Calculated properties

- OH-terminated α-cristobalite SiO2(101) with 4.9 single Si-OH groups per nm², band of the O-H stretch of hydrogen-bonded OH bonded to Hf (one mode per cell) at the reacting site after the step O-Hf(C5H5)(NMe2)(OH)* + H2O → O-Hf(C5H5)(OH)2* + HNMe2 (earlier: HfCp(NMe2)3 binds at O-H and loses NMe2 as HNMe2, then H2O replaces the grafted group's NMe2 with OH, releasing HNMe2), 1.6 nm² cell: r²SCAN+rVV10 (remark: not checked against measurements; the product may have lower forms) surface-normal component of the infrared intensity per cell 70 km/mol
- Si(110) covered with hydrogen except at the reacting site, band of the Si-H stretch of SiH bonded to three Si (2 modes per cell) beside the reacting site before the step SiH2Cl2(g) → SiH2Cl* + Cl* (at two bonded surface atoms (bare Si and bare Si)), 1.3 nm² cell: r²SCAN+rVV10 (remark: not checked against measurements) surface-normal component of the infrared intensity per cell 18 km/mol
- (0001) surface of β-Si3N4 bearing 6.0 NH2 and 6.0 NH per square nanometer, band of the antisymmetric N-C stretch of CH3 bonded to N (2 modes per cell) at the reacting site before the step N-Hf(NH2)(NMe2)2* + NH3 → N-Hf(NH2)2(NMe2)* + HNMe2 (earlier: Hf(NMe2)4 binds at N-H and loses NMe2 as HNMe2, then NH3 replaces the grafted group's NMe2 with NH2, releasing HNMe2), 1.5 nm² cell: r²SCAN+rVV10 (remark: not checked against measurements) surface-normal component of the infrared intensity per cell 9.4 km/mol
- hydroxylated α-Al2O3(0001) (15.3 bridging OH/nm²), band of the symmetric Mo-F stretch of F bonded to Mo (mixed with the Al-O stretch of OH bonded to two Al; bend of OH bonded to two Al; one mode per cell) at the reacting site before the step O-H* + O-MoF5* → (O)2MoF4* + HF (earlier: MoF6 binds at O-H and loses F as HF), 1.4 nm² cell: rev-vdW-DF2 (remark: not checked against measurements; less sure, as it couples to atoms that were held) surface-normal component of the infrared intensity per cell 17 km/mol
- amorphous InGaZnO4 with 6.9 OH per nm², band of the bend of OH bonded to Si (one mode per cell) at the reacting site after the step O-SiH2(NEt2)* + H2O → O-SiH2(OH)* + HNEt2 (earlier: SiH2(NEt2)2 binds at O-H and loses NEt2 as HNEt2), 1.2 nm² cell: rev-vdW-DF2 (remark: not checked against measurements; one small patch, and a learned potential made the glass; the product may have lower forms) surface-normal component of the infrared intensity per cell 3.6 km/mol
- bare molybdenum (110) substrate, band of the symmetric Mo-O stretch of O bonded to C and two Mo (2 modes per cell) at the reacting site after the step Ru(dmbd)(CO)3 → Ru(dmbd)(CO)2* + CO* (dmbd = 2,3-dimethylbutadiene), 1.1 nm² cell: DFT-PBEsol (remark: not checked against measurements; the product may have lower forms) surface-normal component of the infrared intensity per cell 0.2 km/mol